First-principles data

| Compound | Symmetry | Functional | Result |
|---|---|---|---|
| tetragonal PbZn15Be16Se32 | I-4 | B3LYP | computed SOC-corrected band gap 2.64 eV; density ρ 4.77 g/cm3; decomposition energy (negative if stable) 42 meV per atom |
| triclinic Y35BiMo6O72 | P1 | HSE06 | computed SOC-corrected band gap 2.71 eV |
| Ag8Cd4Si4TeS15 | Cm | r2SCANh | computed SOC-corrected band gap 1.62 eV; density ρ 4.64 g/cm3; decomposition energy (negative if stable) 32 meV per atom |
| monoclinic La12Y11InO24(O2)12 | Cm | HSE06 | computed SOC-corrected band gap 5.02 eV |
| cubic Cd8Se7S | F-43m | HSE06 | computed SOC-corrected band gap 1.40 eV |
| Ca7SnNb16O32 | Cm | r2SCANh | computed SOC-corrected band gap 1.69 eV; density ρ 5.65 g/cm3; decomposition energy (negative if stable) 34 meV per atom |
| rhombohedral Ba15Zr4Ti12SnO48 | R3m | HSE06 | computed SOC-corrected band gap 3.52 eV; density ρ 6.03 g/cm3; decomposition energy (negative if stable) 16 meV per atom |
| triclinic NaCu15Al16Se24S8 | P1 | B3LYP | computed SOC-corrected band gap 2.65 eV; density ρ 4.15 g/cm3; decomposition energy (negative if stable) 12 meV per atom |